bare (100) face of TiN vs. amorphous SiO2 with 4.1 OH per nm², initial uptake of bis(tert-butylimido)bis(dimethylamido)molybdenum after the inhibitor bis(dimethylamino)dimethylsilane (100 Pa; a full layer wherever it stays), precursor partial pressure 10 Pa; transition-state theory on optB88-vdW//r2SCAN+rVV10 (no better than guessing on published processes) (remark: r2SCAN+rVV10 missed its lab check on sticking probabilities; first steps on ideal surfaces, not a film's selectivity; one patch of a glass that a learned potential made; the limits are for a further step that takes 1 s or no time; the slab has a lower form; this approach missed its lab check on selectivity; uptake on SiO2 is rough; uptake on TiN(100) may be too low); lower limit of the base-10 logarithm of the rate of uptake on TiN(100) relative to that on SiO2 at 150 °C: -9.0; lower limit of the base-10 logarithm of the rate of uptake on TiN(100) relative to that on SiO2 at 250 °C: -9.4; upper limit of lg(R_TiN(100)/R_SiO2) at T = 150 °C: -5.2; upper limit of lg(R_TiN(100)/R_SiO2) at T = 250 °C: -4.1